First-principles data

Calculations on an O atom (bonded to 3 Ga at 1.87 to 1.93 Å) in amorphous In-Ga-O with In:Ga = 1:5 (pristine structure from quench run 8) with LAK on r²SCAN geometries (remark: such values missed their lab check; a learned potential made the glass) yield a C_Q (e²qQ/h) of ¹⁷O of 6.91 MHz.
With r²SCAN ΔSCF on r²SCAN+rVV10 geometries, we obtain for a Ru atom (bonded to 4 O, and to O of the surface) of intact adsorbed RuO4 on pristine monoclinic HfO2(001) (adsorbed at an areal density of 0.95/nm²) (remark: not checked against measurements; the surface is metastable, as it has a lower form; a bond of the surface opens; less sure for a transition metal in a compound) a Ru 3d5/2 initial-state shift vs. Ru bound to 4 O in RuO4(g) of -1.94 eV.
With r²SCAN+rVV10 on rescaled rev-vdW-DF2 geometries, we obtain for sulfur interstitial in the subsurface region of PtSi(011) (Si-terminated) (lattice parameters ordered b < a < c, 1.3 atoms nm⁻² S, minimum-energy site 2.37–4.73 Å into the slab) (remark: the same calculation in rev-vdW-DF2 missed its lab check on pure metals; metastable, as a structure with a displaced host atom lies lower) a S absorption energy relative to H2S(g) − H2(g) (negative if exothermic) of 3.73 eV and an energy relative to adsorbed S of 4.76 eV.
Calculations on initially bare anatase TiO2(001), after replacing 3.1 O per nm² by S (1.28 nm² cell) with r²SCAN+rVV10 (remark: the starting surface has a lower form) yield an Ev of the slab's upper half relative to E_vac of -6.48 eV and a conduction band minimum of the slab's upper half relative to vacuum of -5.62 eV.
Calculations on Cl(i) diffusion in Al3Nb in I4/mmm (Cl adjacent to 3 Al and 1 Nb at the highest saddle for diffusion parallel to the (001) plane) with r2SCAN meta-GGA yield a shortest Cl-Al interatomic distance of 2.09 angstrom, a shortest Cl-Nb interatomic distance of 2.44 angstrom, a distance between the Cl atom and the closest Al site of the perfect lattice of 1.45 angstrom and a Cl jump distance of 1.76 angstrom.
With r²SCAN molecular dynamics, we obtain for one impact of a neutral 80 eV Ar atom on graphite(0001) surface (incident perpendicular to a 0 K slab, targeted 0.1 Å from the middle of the widest opening between the top atoms, undeflected path passing 1.32 Å from one top C atom and 1.36 Å from another, depths positive below and negative above the uppermost host atom) (remark: one trajectory, not a mean) a potential energy gain after 20.2 fs of 39.15 eV, a potential energy gain after 26.8 fs of 39.35 eV, a potential energy gain after 149 fs of 44.99 eV, a potential energy gain after 324 fs of 35.11 eV, a potential energy gain after 506.3 fs of 26.26 eV and a potential energy gain after 699.1 fs of 28.36 eV.
With HSE06 hybrid DFT, we obtain for B on Si's site next to Y on Hf's site in HfSiO4 in I41/amd (charge -1, spin 1/2, about Cs symmetry, nucleus: O with 1 B at 1.49 Å and 2 Hf at 2.21 to 2.45 Å, 2.04 Å from the atom with the most spin) a smallest-magnitude principal value of the ¹⁷O hyperfine tensor of 14.1 MHz, a ¹⁷O HFC principal value Aii (second largest in magnitude) of 14.4 MHz, a ¹⁷O principal hyperfine coupling constant (largest in magnitude) of -218 MHz and a core-polarization contribution to the ¹⁷O isotropic hyperfine coupling constant of 65.5 MHz.
With r2SCAN meta-GGA, we obtain for the Hf–Si complex (Hf(Al)–Si(Al)) in rhombohedral perovskite AlLaO3 (q = +2) a QTAIM charge of a single O atom 3.9 Å away from the defect centre of -1.45 e, a QTAIM charge of a single La atom 4.6 Å away from the defect centre of 2.16 e and a mean Bader charge on 2 La atoms at 4.7 Å from the defect centre of 2.16 e.
With HISS, we obtain for an O dangling bond (backed by two Al) with F in place of the O near the interface of amorphous Al2O3 on monolayer WSe2 (in the amorphous Al2O3, 1.3 Å away from interface 1) (remark: one site in one model; the defect moves or rebonds away from this site; not checked against measurements) a passivation reaction energy (negative if exothermic) exchanging atoms with F2 molecules and O2 molecules (Fermi level at mid-gap of monolayer WSe2) of -1.02 eV.
With HSE06 on r²SCAN geometries, we obtain for an O atom (bonded to 2 In, 1 Ga and 1 Zn; 2.64 Å from the defect) at interstitial H (charge +1; as a hydroxyl; nearest metals In at 2.7 Å, Zn at 2.9 Å, In at 3.0 Å, Zn at 3.0 Å and In at 3.0 Å) in non-crystalline In–Ga–Zn oxide with [In]:[Ga]:[Zn] = 2:2:1 (remark: such values missed their lab check; a learned potential made the glass; includes a lasting rearrangement of the glass; the sign means little, as η is near 1) a C_Q (e²qQ/h) of ¹⁷O of 2.13 MHz.
Calculations on the reaction Ru(C2H5)Cp(CO)2* → Ru(C2H4)Cp(CO)2* + H* on Ru(10-15) precovered with 1.8 (Cp) per nm² (1.69 nm² cell) with r²SCAN+rVV10//rev-vdW-DF2 (remark: the same calculation in rev-vdW-DF2 missed its lab check on clean surfaces' barriers; the barrier may be far too high, as the path may not begin at the reactant's lowest pose; it binds differently on the clean surface) yield a change in apparent activation energy relative to the clean surface, both measured from the gas phase of 0.31 eV.
Calculations on an O atom (bonded to 2 In, 1 Ga and 1 Zn; 3.98 Å from the defect) at interstitial H (charge -1; as a hydroxyl; nearest metals Zn at 2.2 Å, In at 2.4 Å, In at 2.6 Å, Zn at 2.7 Å and Zn at 2.8 Å) in non-crystalline In–Ga–Zn oxide with [In]:[Ga]:[Zn] = 2:1:3 with r2SCAN meta-GGA (remark: not checked against measurements; a learned potential made the glass; it may ionize in a larger cell; metals trap two of the electrons, and in HSE06 such forms are almost never as stable as charge +1; without the cell's charged background, about 0.2 eV higher per unit of positive charge; with the core hole its sign may differ) yield an initial-state ΔBE(O 1s) vs. the O mean in the defect-free film of -0.14 eV and an initial-state ΔBE(O 1s) vs. the same atom without the defect of -0.01 eV.
With rev-vdW-DF2, we obtain for the dissociation of adsorbed TaI5 into adsorbed TaI4 and I on the H-covered, Si-terminated TaSi2(10-12) surface (13.8 H nm⁻²) (in-plane cell area 1.53 nm²) (remark: this method missed its lab check on clean surfaces' barriers; the surface itself rearranges; the layer rearranges into a higher form than its reference, and a lower one may exist; the clean surface was searched harder than the layer; it binds differently on the clean surface; the clean surface's value is doubtful) a change in apparent activation energy relative to the clean surface, both measured from the gas phase of 2.27 eV.
Calculations on WC in P-6m2 (WC structure type, triaxial (hydrostatic) tensile loading) with RPBE (remark: past the first instability in r2SCAN) yield a σ_hyd (tensile, mean linear strain 12%) of 59.0 GPa, a σ_hyd (tensile, mean linear strain 14%) of 60.3 GPa, a σ_hyd (tensile, mean linear strain 16%) of 60.3 GPa, a σ_hyd (tensile, mean linear strain 18%) of 59.4 GPa and a σ_hyd (tensile, mean linear strain 20%) of 57.9 GPa.
With rev-vdW-DF2, we obtain for an ordered monolayer of the phosphonic acid C12H11O3P (R-PO(OH)2 → RPO3H* + ½ H2, R = biphenyl-4-yl) on (111) face of bare aluminum (3.63 × 10¹⁴ molecules/cm², 1 per cell) an avg. no. of bonds to substrate of 2 per molecule and an average O(molecule)–Al(surface) bond distance of 1.93 angstrom.
With harmonic transition-state theory on RPBE//rev-vdW-DF2, we obtain for the formation of CoCl* and Cl* from CoCl2* on the Co/Si-terminated CoSi(100) slab with CH3 preadsorbed at a surface density of 6.8 nm⁻² (in-plane cell area 1.17 nm²) (remark: the layer rearranges into a higher form than its reference, and a lower one may exist; the barrier may be too high, as the path starts above the reactants' lowest state) a log₁₀ of the forward rate constant kf (s⁻¹) at 200 °C of 8.2, a log₁₀ of the forward rate constant kf (s⁻¹) at 300 °C of 9.1, a log₁₀ of the forward rate constant kf (s⁻¹) at 400 °C of 9.8 and a log10(k_rev/s⁻¹) at 300 °C, per site at unit coverages of 6.2.